According to r2SCAN, orthorhombic CoSc₂Sn₆ (space group Cmmm, orthorhombic) has a magnetic moment of 0.00 μ_B/atom.